- Nb (No. 194): r²SCAN a-axis length 5.478 Å, c-axis length 8.645 Å
- Ga2MoNb2 (No. 127): r²SCAN a-axis length 6.761 Å, c-axis length 3.533 Å, ρ 8.662 g cm⁻³, average nearest-neighbour interatomic distance 2.545 Å, smallest interatomic separation 2.447 Å
- MgZn4O5 (R3m), N substituting for O (site 4 of 5), 20% N: r²SCAN a-axis length 3.207 Å, c-axis length 40.09 Å, mean dopant–neighbour distance over the 4 closest atoms 2.005 Å, relative change in volume per atom 0.455 %
- AgCd2AlTe4 (I-42m), Ge substituting for Al, 1 in 4: r²SCAN a-axis length 6.485 Å, c-axis length 12.64 Å, mean dopant–neighbour distance over the 4 closest atoms 2.747 Å, relative change in volume per atom 0.857 %